DFT results

Compound  Symmetry  Functional  Mean atomic volume [Å³ per atom]
nickel chromium sulfide (Ni2CrS4)  Imma  r2SCAN  16.0
Cs2 Ge1 Te3  Cmc21  r²SCAN+rVV10  51.2
ScGe2 (scandium digermanide)  Cmcm  PBEsol  17.8
thorium tantalum nitride (ThTaN3)  Pnma  r2SCAN  13.1